* alpha-Al2O3 (space group R-3c), C on Al's site next to Zn on Al's site, charge +1, spin 1/2, about C1 symmetry: r2SCAN on HSE06 geometries total spin population on the Al atoms -0.01 electrons, total spin population on the C atoms 0.00 electrons, total spin population on the O atoms 0.97 electrons, total spin population on the Zn atoms 0.04 electrons